Calculated properties

compound  symmetry  system  functional  remark  result  experimental value
Ta5WMo6  Immm  -  r²SCAN  -  Debye temperature from elastic constants 347.1 K  -
CdSeO4 (cadmium selenate)  Pmn2_1, no. 31  -  LDA  doubtful: it includes the strain energy of another functional's geometry  ΔHf -1.06 eV atom⁻¹  CdSeO4 (phase not stated): formation enthalpy -151.3 kcal/mol (298 K)
MnGeN2 (manganese germanium nitride)  P6_3/mmc, no. 194  -  PBEsol  -  V/N 10.4 Å^3/atom  -
intermetallic Pt5Au  P-62m, no. 189  in the unit cell of Pt5Cu  r²SCAN  -  elastic stiffness coefficient c33 465.2 GPa; elastic stiffness coefficient c44 40.81 GPa; Poisson's ratio (Voigt–Reuss–Hill average) 0.427; aggregate compressional wave velocity VP 4.261 km/s; shear sound speed (polycrystalline) 1.524 km/s; Debye temperature from elastic constants 209.7 K  -
ZnGaSnAs3 (zinc gallium tin arsenide)  Imm2, no. 44  -  PET-OMAD-S (machine-learned potential)  -  frequency of the lowest Γ-point optical mode (negative values denote imaginary frequencies) 48.32 cm^-1  -
intermetallic InAl2  P-3m1, no. 164  (0001) biaxial strain, ε = -2%  r²SCAN  -  strain component in the direction normal to (0001) 1.906 %  -
AlPS2Se2  P1, no. 1  -  AM05  -  calculated Eg 1.73 eV  -
Co2LiSi  Fm-3m  on the lattice of Co2FeSi  LDA  -  net spin moment 0.00 μB/atom  -
FeSi-type RhSn  -  at a pressure of 4.5 GPa  LDA  -  density of states within about 0.2 eV of the Fermi energy 0.281 states/eV per atom  -
La3AuN3 (lanthanum gold nitride)  P4/mmm, no. 123  +0.75% axial strain in the [100] direction  PET-OMAD-S (machine-learned potential)  -  strain energy 0.378 meV atom⁻¹; σ_uniaxial (tensile > 0) 0.910 GPa  -
ZnBiAlSeTe3  P1, no. 1  in the unit cell of ZnInAlSeTe3  PBEsol  -  mean nearest-neighbor separation 2.578 Å; average distance from the Bi site to its 4 nearest neighbors 2.950 Å  -
CrMo2Mn6Si3  C2/m  -  SevenNet-l3i5 (machine-learned potential)  -  V/N 11.9 Å^3/atom  -
intermetallic NiCu2  Cmcm, no. 63  -  EAM (force field)  -  V/N 11.7 Å^3/atom  -
Sc2NiC4 (scandium nickel carbide)  Ibam, no. 72  -  BEEF-vdW  -  density of states within about 0.4 eV of the Fermi energy 0.273 states/eV per atom  -
Pb2Lu2O5 (lead lutetium oxide)  P4/mmm, no. 123  -  SOGGA  -  frequency of the lowest Γ-point optical mode (negative values denote imaginary frequencies) -113.9 cm^-1  -
Hf4ZrS10 (hafnium zirconium sulfide)  P-3m1, no. 164  -  rev-vdW-DF2  -  V/N 22.0 Å^3/atom  -
Ti6GaSi (titanium gallium silicide)  P-6m2, no. 187  -  PET-OMAD-S (machine-learned potential)  -  ΔHf -0.43 eV atom⁻¹  -
WSnS2Se2  R3m  at 3 GPa  rev-vdW-DF2  -  calculated Eg 0.00 eV  -
HfTiVSe6 (hafnium titanium vanadium selenide)  P3m1, no. 156  -  rev-vdW-DF2  -  ΔHf -1.04 eV atom⁻¹  -
intermetallic TaNbMo12  R-3, no. 148  -  r²SCAN  -  V/N 15.9 Å^3/atom  -
Cr8InGa  P4/m  +4.5% shear strain between [110] and [001]  PBEsol  -  density of states within about 0.2 eV of the Fermi energy 0.278 states/eV per atom; maximum atom-resolved spin moment 1.133 Bohr magnetons; strain energy 9.871 meV atom⁻¹; shearing stress 5.576 GPa  -
intermetallic IrCoAl2  P4/mmm, no. 123  +3% biaxial strain in (001), no Poisson relaxation  MS1  -  density of states within about 0.2 eV of the Fermi energy 0.245 states/eV per atom; Fermi-surface average of vF 5.544 10⁵ m/s; spin polarisation near the Fermi level 23.34 %; maximum atom-resolved spin moment 0.680 Bohr magnetons; strain energy 32.98 meV atom⁻¹; mean biaxial stress (tension positive) 13.18 GPa  -
cubic potassium hexabromostannate  -  -  PBEsol  -  calculated Eg 1.04 eV  -
BaMg2LaFe  P4/mmm  -  BEEF-vdW  -  ΔHf 0.09 eV atom⁻¹  -